Simulation summary

[AM05] CuPtSb (F-43m), (110) facet, 8.6 Å film (remark: doubtful: it includes the strain energy of another functional's geometry): surface energy = 1.0 J/m²
[PET-OMat-S (machine-learned potential)] kotulskite (PdTe), (10-10) facet, 7.2 Å film: surface energy = 0.3 J/m²
[MEAM (force field)] Cr2Fe5 (I4/mmm), (101) facet, 8.4 Å film: surface energy = 2.5 J/m²
[HSE06] Ca2Cu3Ga (P63/mmc), (10-10) surface, 13.8 Å film (remark: doubtful: it includes the strain energy of another functional's geometry): surface energy = 0.7 J/m²
[PET-OMat-S (machine-learned potential)] Ir2Ni (I4/mmm), (001) surface, 5.4 Å film: surface energy = 2.9 J/m²
[HSE06] V3Ir (Fm-3m), (110) facet, 6.3 Å film (remark: doubtful: it includes the strain energy of another functional's geometry): surface energy = 3.2 J/m²
[BEEF-vdW] RhPt3Pd3 (R-3), (10-11) facet, 11.4 Å film (remark: doubtful: it includes the strain energy of another functional's geometry): surface energy = 2.0 J/m²
[r2SCAN] Sr2Ga3 (Cmcm), (001) facet, 4.3 Å film: surface energy = 0.8 J/m²
[r2SCAN] SrRu2Ge2 (I4/mmm), (101) surface, 4.0 Å film: surface energy = 1.6 J/m²
[MACE-MPA-0 (machine-learned potential)] ScTaN2 (P63/mmc), (11-20) facet, 4.6 Å film: surface energy = 2.4 J/m²
[SevenNet-l3i5 (machine-learned potential)] TiVO4 (P21/m), (010) facet, 11.0 Å film: surface energy = 0.4 J/m²
[r2SCAN+SOC] In2Ga4As3Sb3 (P31m), (10-10) facet, 12.7 Å film (remark: doubtful: it includes the strain energy of another functional's geometry): surface energy = 0.5 J/m²